crystal, theory, remark, result, experiment
I4/mmm Pt2Si(101) on P3221 SiO2(10-10), r2SCAN+rVV10 with HSE06 band edges, this method failed a lab check: a barrier's change between two metals on one substrate, Ec − EF at the interface 3.87 eV; EF − Ev at the interface 4.00 eV, -
cubic Au (111) contact on cubic Li2O (111), r2SCAN+rVV10 with HSE06 band edges, this method failed a lab check: a barrier's change between two metals on one substrate, Ec − EF at the interface 5.27 eV; EF − Ev at the interface 1.40 eV, -
"P213 PtAl(100) on Ia-3 In2O3(100), fit 2", r2SCAN+rVV10 with HSE06 band edges, this method failed a lab check: a barrier's change between two metals on one substrate, Ec − EF at the interface -0.146 eV; EF − Ev at the interface 2.75 eV, -
cubic Pt (100) contact on orthorhombic NaAlF4 (010), r2SCAN+rVV10 with HSE06 band edges, this method failed a lab check: a barrier's change between two metals on one substrate, Ec − EF at the interface 4.62 eV; EF − Ev at the interface 4.67 eV, -
monoclinic Ni3Sn4 (001) contact on tetragonal InGaAs2 (100) [zincblende (110)], r2SCAN+rVV10 with HSE06 band edges, this method failed a lab check: a barrier's change between two metals on one substrate, Ec − EF at the interface 0.275 eV; EF − Ev at the interface 0.284 eV, -
Mo on Si(001), r2SCAN with HSE06 band edges, this method failed a lab check: a barrier's change between two nitrides or other such compounds on Si or Ge, Ec − EF at the interface 0.439 eV; EF − Ev at the interface 0.680 eV, "Mo on Si: Schottky barrier for electrons = 0.68 eV (n-type Si), Schottky barrier for holes = 0.42 eV (p-type)"
cubic HoRh (110) contact on cubic KBr (100), r2SCAN+rVV10 with HSE06 band edges, this method failed a lab check: a barrier's change between two metals on one substrate; 4f levels left out, Ec − EF at the interface 1.27 eV; EF − Ev at the interface 4.25 eV, -
Dy contact to GaSb (110), r2SCAN with HSE06 band edges, this method failed a lab check: a barrier's change between two contacts on one III–V crystal; this method failed a lab check: a barrier's change between two nitrides or other such compounds on Si or Ge; 4f levels left out, Ec − EF at the interface 0.260 eV; EF − Ev at the interface 0.278 eV, -
Im-3m Nb(110) on I-42d CuBSe2(110), r2SCAN+rVV10 with HSE06 band edges, this method failed a lab check: a barrier's change between two metals on one substrate, Ec − EF at the interface 1.25 eV; EF − Ev at the interface 1.10 eV, -
cubic Al (110) contact on orthorhombic LaScO3 (100), r2SCAN+rVV10 with HSE06 band edges, this method failed a lab check: a barrier's change between two metals on one substrate, Ec − EF at the interface 1.98 eV; EF − Ev at the interface 3.86 eV, -
cubic Ag (111) contact on orthorhombic GeS (100), r2SCAN+rVV10 with HSE06 band edges, this method failed a lab check: a barrier's change between two metals on one substrate, Ec − EF at the interface 0.731 eV; EF − Ev at the interface 0.958 eV, -
W (110) [Im-3m] contact on cubic HoAuSn (110), r2SCAN+rVV10 with HSE06 band edges, this method failed a lab check: a barrier's change between two metals on one substrate; 4f levels left out, Ec − EF at the interface 0.0865 eV; EF − Ev at the interface -0.0463 eV, -
CoAl (110)/ZrO2 (210) (polar orthorhombic hafnia type) interface, r2SCAN+rVV10 with HSE06 band edges, -, Ec − EF at the interface 1.69 eV, -
orthorhombic IrGe (101) contact on InSe (0001) [P6_3/mmc], r2SCAN+rVV10 with HSE06 band edges, this method failed a lab check: a barrier's change between two metals on one substrate, Ec − EF at the interface 0.0254 eV; EF − Ev at the interface 1.10 eV, -
Pm-3m YB6(110) on P4mm PbTiO3(100), r2SCAN+rVV10 with HSE06 band edges, this method failed a lab check: a barrier's change between two metals on one substrate, Ec − EF at the interface 0.331 eV; EF − Ev at the interface 2.53 eV, -
Sc3Si5 contact to AlP (110), r2SCAN with HSE06 band edges, this method failed a lab check: a barrier's change between two contacts on one III–V crystal; this method failed a lab check: a barrier's change between two nitrides or other such compounds on Si or Ge, Ec − EF at the interface 0.608 eV; EF − Ev at the interface 1.65 eV, -
Re (0001)/zircon-type HfSiO4 (101) interface, r2SCAN+rVV10 with HSE06 band edges, -, Ec − EF at the interface 3.50 eV, -
a-Ta0.6Hf0.4O2.3 on GaN, r2SCAN with hybrid band edges, a learned potential made the glass; this method failed a lab check: barrier for electrons, "conduction band offset (CBO, Ta0.6Hf0.4O2.3 relative to GaN) 1.56 eV", -
amorphous BeSiO3 on GaN, r2SCAN with hybrid band edges, a learned potential made the glass; this method failed a lab check: barrier for electrons, "conduction band offset (CBO, BeSiO3 relative to GaN) 4.30 eV", -
cubic BaMoO3 (111) contact on trigonal Ba5Nb4O15 (0001), r2SCAN+rVV10 with HSE06 band edges, this method failed a lab check: a barrier's change between two metals on one substrate, Ec − EF at the interface 0.262 eV; EF − Ev at the interface 3.84 eV, -
rhombohedral Ni3Se2 (11-20) contact on orthorhombic BaPdS2 (110), r2SCAN+rVV10 with HSE06 band edges, this method failed a lab check: a barrier's change between two metals on one substrate, Ec − EF at the interface 0.168 eV; EF − Ev at the interface 1.03 eV, -
Im-3m K(110) on P42/mnm SnO2(100), r2SCAN+rVV10 with HSE06 band edges, this method failed a lab check: a barrier's change between two metals on one substrate, Ec − EF at the interface -0.539 eV; EF − Ev at the interface 3.39 eV, -
Pm-3m FeCo(110) on P4/nmm CaHCl(001), r2SCAN+rVV10 with HSE06 band edges, this method failed a lab check: a barrier's change between two metals on one substrate, Ec − EF at the interface 1.73 eV; EF − Ev at the interface 3.19 eV, -
cubic Sc3InN (100) contact on cubic CsCl (110), r2SCAN+rVV10 with HSE06 band edges, this method failed a lab check: a barrier's change between two metals on one substrate, Ec − EF at the interface 1.35 eV; EF − Ev at the interface 5.24 eV, -
Pt contact to AlGaSb2 (001), r2SCAN with HSE06 band edges, this method failed a lab check: a barrier's change between two contacts on one III–V crystal; this method failed a lab check: a barrier's change between two nitrides or other such compounds on Si or Ge, Ec − EF at the interface 0.620 eV; EF − Ev at the interface 0.228 eV, -
P4/nmm CuMnAs(001) on P-4m2 Si3Ge(110) [diamond structure (100)], r2SCAN+rVV10 with HSE06 band edges, this method failed a lab check: a barrier's change between two metals on one substrate, Ec − EF at the interface 0.620 eV; EF − Ev at the interface 0.205 eV, -
Pnma Ni2Ge(001) on Immm LiC(101), r2SCAN+rVV10 with HSE06 band edges, this method failed a lab check: a barrier's change between two metals on one substrate, Ec − EF at the interface 1.07 eV; EF − Ev at the interface 3.57 eV, -
"P-6m2 NbN(10-12) on P-4m2 HgCdTe2(001) [zincblende (100)], fit 2", r2SCAN+rVV10 with HSE06 band edges, this method failed a lab check: a barrier's change between two metals on one substrate, Ec − EF at the interface -0.257 eV; EF − Ev at the interface 0.690 eV, -
P-6m2 MoP(10-11) on R3c LiTaO3(11-20), r2SCAN+rVV10 with HSE06 band edges, this method failed a lab check: a barrier's change between two metals on one substrate, Ec − EF at the interface 1.14 eV; EF − Ev at the interface 4.11 eV, -
orthorhombic HfSi2 (010) contact on rhombohedral Ga2O3 (01-12), r2SCAN+rVV10 with HSE06 band edges, this method failed a lab check: a barrier's change between two metals on one substrate, Ec − EF at the interface 0.944 eV; EF − Ev at the interface 3.69 eV, -
hexagonal Ru (0001) contact on rhombohedral NaHoS2 (0001), r2SCAN+rVV10 with HSE06 band edges, this method failed a lab check: a barrier's change between two metals on one substrate; 4f levels left out, Ec − EF at the interface 2.69 eV; EF − Ev at the interface 0.417 eV, -
"cubic Nb (110) contact on tetragonal MgF2 (100), lattice match 2", r2SCAN+rVV10 with HSE06 band edges, this method failed a lab check: a barrier's change between two metals on one substrate, Ec − EF at the interface 2.43 eV; EF − Ev at the interface 7.20 eV, -